HfC (space group Fm-3m, no. 225), iron diffusion by exchange with a vacancy, on Hf's site, paired with a vacancy of Hf
functional: r²SCAN
Bader charge of Fe (in the lowest state): 0.97 e
magnetic moment of Fe (in the lowest state): 2.94 μB
relaxation volume (in the lowest state): -3.0 Å³
shortest Fe-C distance (in the lowest state): 2.08 Å